Q: What does LDA give for a (101̄0)-oriented wurtzite indium phosphide surface (P6₃mc) (t_film = 10.7 Å)?
A: The γ_surf is 0.69 J/m^2.
As measured, InP (F-43m) has a surface energy of 0.86 J/m² (single crystal, (110) face, indentation bend fracture).

Q: What does r2SCAN give for a (001)-oriented C54 titanium disilicide surface (Fddd) (t_film = 4.3 Å)?
A: The γ_surf is 1.92 J/m^2.

Q: What does PBE give for the (010) surface of nickel trialuminide (NiAl₃) (C2/m) (t_film = 8.3 Å) (remark: doubtful: it includes the strain energy of another functional's geometry)?
A: The γ_surf is 1.09 J/m^2.

Q: What does WC give for a (112̄0)-oriented HfSiC₂ surface (P3m1) (t_film = 10.1 Å) (remark: doubtful: it includes the strain energy of another functional's geometry)?
A: The γ_surf is 1.54 J/m^2.

Q: What does PET-OMAD-S+D3(BJ) (machine-learned potential) give for a (101̄0)-oriented wurtzite zinc sulfide surface (t_film = 13.1 Å)?
A: The γ_surf is 0.74 J/m^2.

Q: What does MACE-MPA-0 (machine-learned potential) give for a (100)-oriented Ga₂AlAs₃ surface (Imm2) (t_film = 8.1 Å)?
A: The γ_surf is 0.59 J/m^2.

Task: estimate the r2SCAN result for a (100)-oriented C49 hafnium disilicide surface (t_film = 7.3 Å) (remark: doubtful: it includes the strain energy of another functional's geometry).
Answer: γ_surf 2.04 J/m^2

Task: estimate the SevenNet-l3i5 (machine-learned potential) result for a (101̄0)-oriented 2H-gallium arsenide surface (t_film = 13.9 Å).
Answer: γ_surf 0.47 J/m^2
When GaAs (F-43m) is measured, the surface energy is 0.73 J/m² (single crystal, (110) face, indentation bend fracture).

Q: What does PBEsol give for a (112̄0)-oriented GaAlPAs surface (P3m1) (t_film = 5.9 Å)?
A: The γ_surf is 0.79 J/m^2.

Task: estimate the PBE result for a (010)-oriented marcasite ruthenium diphosphide surface (t_film = 11.7 Å) (remark: doubtful: it includes the strain energy of another functional's geometry).
Answer: γ_surf 1.58 J/m^2

Task: estimate the PBEsol result for the (001) surface of OsSbSe (P21/c) (11.8 Å film).
Answer: γ_surf 1.32 J/m^2

Task: estimate the r2SCAN+rVV10 result for the (11-20) surface of GaAlN2 (P3m1) (6.3 Å film) (remark: doubtful: it includes the strain energy of another functional's geometry).
Answer: γ_surf 2.35 J/m^2

Q: What does PBE give for a (100)-oriented YScPb surface (I4/mmm) (t_film = 4.5 Å)?
A: The γ_surf is 1.07 J/m^2.

Task: estimate the LDA result for a (100)-oriented TiCoNiSi₆ surface (I4mm) (t_film = 3.6 Å).
Answer: γ_surf 1.69 J/m^2

Q: What does vdW-DF2 give for a (101̄0)-oriented ZrV₂N₃ surface (P3̄m1) (t_film = 5.2 Å) (remark: doubtful: it includes the strain energy of another functional's geometry)?
A: The γ_surf is 1.83 J/m^2.

Q: What does PBE give for a (100)-oriented ordered NiGe₀.₅Si₀.₅ surface (Pmn2₁) (t_film = 8.4 Å) (remark: doubtful: it includes the strain energy of another functional's geometry)?
A: The γ_surf is 1.65 J/m^2.

Q: What does MEAM (force field) give for the (100) surface of Co2Cu (I4/mmm) (3.8 Å film)?
A: The γ_surf is 1.87 J/m^2.

Task: estimate the PBE result for a (112̄0)-oriented CdZn₃S₂Se₂ surface (P3m1) (t_film = 10.0 Å).
Answer: γ_surf 0.22 J/m^2

Q: What does r2SCAN+D3(BJ) give for a (101̄0)-oriented anti-CdI2-type silver subfluoride surface (t_film = 7.6 Å) (remark: doubtful: it includes the strain energy of another functional's geometry)?
A: The γ_surf is 1.03 J/m^2.

Task: estimate the PBE result for a (100)-oriented HfCoNiSi₂ surface (I4̄m2) (t_film = 3.7 Å).
Answer: γ_surf 2.08 J/m^2

Task: estimate the PBE result for the (001) surface of TiAu2 (I4/mmm) (12.7 Å film) (remark: doubtful).
Answer: γ_surf 1.73 J/m^2

Q: What does PET-OMat-S (machine-learned potential) give for the (11-20) surface of Li4CaMgSi2 (R3m) (11.2 Å film)?
A: The γ_surf is 0.71 J/m^2.

Q: What does PBEsol give for a (101)-oriented ordered Sr₀.₅Ba₀.₅H₂ surface (P4/mmm) (t_film = 3.5 Å) (remark: doubtful: it includes the strain energy of another functional's geometry)?
A: The γ_surf is 0.35 J/m^2.

Task: estimate the EAM (force field) result for a (001)-oriented fcc gold surface (t_film = 8.2 Å).
Answer: γ_surf 0.92 J/m^2
In experiments on Au (fcc, Fm-3m), the mean surface energy is 1.4 J/m².

Q: What does PBE give for the (110) surface of VMnN (I41md) (5.6 Å film)?
A: The γ_surf is 2.16 J/m^2.

Task: estimate the PBEsol result for a (001)-oriented NaCl-type hafnium carbide surface (t_film = 11.6 Å).
Answer: γ_surf 1.97 J/m^2
When HfC (phase not stated) is measured, the mean surface energy is 1.825 J/m² (1773 K, multiphase equilibrium).

Task: estimate the PBEsol result for a (010)-oriented MoGeSi surface (Fdd2) (t_film = 11.0 Å).
Answer: γ_surf 1.71 J/m^2

Q: What does LDA give for a (112̄0)-oriented InGaSbBi surface (R3m) (t_film = 9.1 Å)?
A: The γ_surf is 0.46 J/m^2.

Task: estimate the LDA result for a (010)-oriented TlAlPAs surface (Pm) (t_film = 10.4 Å) (remark: doubtful: it includes the strain energy of another functional's geometry).
Answer: γ_surf 0.61 J/m^2

Q: What does PET-OMAD-S (machine-learned potential) give for the (010) surface of HfTi2N3 (Immm) (8.7 Å film)?
A: The γ_surf is 1.38 J/m^2.

Q: What does PBE give for the (111) surface of Pd (Fm-3m) (9.0 Å film) (remark: doubtful: it includes the strain energy of another functional's geometry)?
A: The γ_surf is 1.31 J/m^2.
Experiment gives Pd (fcc, Fm-3m) a mean surface energy of 2.1 J/m².

Q: What does PBEsol give for a (100)-oriented WGeSi surface (I4mm) (t_film = 8.1 Å)?
A: The γ_surf is 2.55 J/m^2.